Simulation summary

crystal	theory	remark	mean Born charge (As) [e]	mean Born charge (Ge) [e]	mean Born charge (Te) [e]
glassy GeAsTe (atomic ratio Ge:As:Te = 10:40:50)	r2SCAN+rVV10	a learned potential made the glass	0.55	1.94	-0.82